formula; system; theory; remark; result
2×1-reconstructed Si0.5Ge0.5(100) surface, one Cl per dimer atom; etch step (*Si)2(*SiCl)GeCl + Cl(g) → (*Si)(*SiCl)GeCl2 + *Si• (Cl• breaking the Ge-Si back bond, from the Ge side), Ge site with initial d(Ge–Cl) = 2.16 Å and d(Ge–Si) = 2.40, 2.41, 2.46 Å, 1.22 nm² supercell; rev-vdW-DF2//r2SCAN+rVV10; "not checked against measurements; one random arrangement of the alloy; without the halogen atom's spin-orbit coupling"; ΔE_ads before reaction (negative if bound) -0.43 eV
θ-TaN(0001), with a full layer of NH in the places of the next N; "reaction N-Ta(NMe2)4* + H → N-Ta(NMe2)3(NMeCH2)* + H2 (hydrogen abstraction by a radical; following N-H* + Ta(NMe2)5 → N-Ta(NMe2)4* + HNMe2; the grafted Ta is bonded to one N of the surface), lateral cell area of 0.89 nm²"; rev-vdW-DF2//r2SCAN+rVV10; "not checked against measurements; its electronic state is in doubt"; "adsorption energy of the reactant before it reacts (negative values mean binding) -0.19 eV; E_rxn (separated products vs. separated reactants) -1.07 eV; E_rxn with the gaseous product still adsorbed, relative to the separated reactants -1.14 eV; desorption energy E_des (gaseous product) 0.07 eV"
Si(110) with a single hydrogen atom chemisorbed on each first-layer silicon atom; etch step (*Si)(*SiH)2Si(CH3) + HCl(g) → (*Si)(*SiH)SiCl(CH3) + *SiH2 (HCl breaking the Si-Si chain bond), 1.25 nm² slab model; RPBE//r2SCAN+rVV10; not checked against measurements; "ΔE_ads prior to reaction (< 0 when bound) 0.03 eV; reaction energy from separated reactants to product 1.74 eV; reaction energy at the most favourable site found (product relative to separated reactants) 1.50 eV"
bare monoclinic ZrO2(001); "etch step *ZrCl + HCl(g) → *ZrCl-Cl + H (on 1 O), where Cl is shared with Zr (HCl splitting its H-Cl bond; once the site has reacted with 1 HCl), 1.07 nm² cell"; RPBE//r2SCAN+rVV10; "not checked against measurements; the surface is metastable, as it has a lower form"; "ΔE_ads prior to reaction (< 0 when bound) 0.14 eV; reaction energy from separated reactants to product -0.18 eV; energy change for the same dissociation from isolated reactants to the lowest-energy product found, in any bonding arrangement -0.80 eV"
clean GaN(000-1) 2x2, Ga adatom model; "reaction B(C2H5)3(g) → B(C2H5)2* + C2H5* (dissociative adsorption; B(C2H5)2 goes to the N rest atom and C2H5 to the Ga adatom) at an adatom and the nearest rest atom (bare Ga and bare N), lateral cell area of 1.05 nm²"; r2SCAN+rVV10; not checked against measurements; "adsorption energy of the reactant before it reacts (negative values mean binding) -1.12 eV; reaction energy relative to the separated reactants -3.17 eV"
α-cristobalite SiO2(101) slab with 4.9 surface NH2 sites per nm²; reaction N-H* + MgCp2 → N-Mg(C5H5)* + CpH (first ligand exchange), lateral cell size 1.63 nm²; r2SCAN+rVV10; "not checked against measurements; a ligand has slipped in that state; the surface is metastable, as it has a lower form"; ΔE_ads of the pre-reaction complex (negative when bound) -0.98 eV
clean InAs(001)-(2×4)β2; reaction Al(CH3)3(g) → Al(CH3)2* + CH3* (dissociative adsorption) at the two atoms of one dimer (bare As and bare As), dimer in the top layer, surface cell of 2.96 nm²; rev-vdW-DF2//r2SCAN+rVV10; not checked against measurements; "adsorption energy of the reactant before it reacts (negative values mean binding) -0.72 eV; reaction energy relative to the separated reactants -0.06 eV; reaction energy relative to the separated reactants, product at the best site found -0.63 eV"
H-covered Ge(001)-2×1; "reaction SiH2Cl2(g) + H* → SiH2Cl* + HCl(g) (exchange with a surface group; the molecule's Si atom gives one of its own H atoms to the leaving group, and takes the surface's) at a surface Sn atom next to Ge, lateral cell area of 2.56 nm²"; rev-vdW-DF2//r2SCAN+rVV10; not checked against measurements; "adsorption energy of the reactant before it reacts (negative values mean binding) -0.24 eV; E_rxn (separated products vs. separated reactants) 0.43 eV; E_rxn with the gaseous product still adsorbed, relative to the separated reactants 0.20 eV; desorption energy E_des (gaseous product) 0.23 eV"
H/Ge(100)-(2×1) with H-Ge-Ge-H dimers; etch step (*Ge)2(*GeH)GeH + NF2(g) → (*Ge)2(*GeH)Ge• + NHF2(g) (NF2• taking H), 1.28 nm² slab model; HSE06-D3(BJ)//r2SCAN+rVV10 with a ωB97M-V cluster correction; not checked against measurements; "ΔE_ads prior to reaction (< 0 when bound) -0.12 eV; energy of reaction for infinitely separated reactants and products -0.23 eV; energy of reaction from infinitely separated reactants to surface-bound products prior to desorption -0.43 eV; desorption energy E_des of the volatile product 0.20 eV"
ZnF2(110); ligand transfer F* + SiCl3(CH3) → Cl* + SiFCl2(CH3), which hands Cl to a top Zn atom (originally bonded to 5 F), 1.65 nm² cell; HSE06-D3(BJ)//r2SCAN+rVV10; not checked against measurements; "ΔE_ads before reaction (negative if bound) -0.94 eV; reaction energy at infinite separation of both reactants and products -0.72 eV; energy change from the separated reactants to the products as adsorbed, desorption not included -1.17 eV; desorption energy of the product molecule 0.46 eV"
H-covered diamond(001)-2×1; reaction Cl(g) + H* → HCl(g) (abstraction by a radical) at a surface C atom, 1.01 nm² cell; RPBE//r2SCAN+rVV10; not checked against measurements; "adsorption energy of the reactant before it reacts (negative values mean binding) -0.71 eV; E_rxn (separated products vs. separated reactants) -0.05 eV"
bare monoclinic WO3(001); reaction MeOH → OMe* + H* (dissociative adsorption), 1.08 nm² cell; HSE06-D3(BJ)//r2SCAN+rVV10; not checked against measurements; "adsorption energy of the reactant before it reacts (negative values mean binding) -1.10 eV; reaction energy relative to the separated reactants 0.18 eV; reaction energy relative to the separated reactants, product at the best site found -0.19 eV"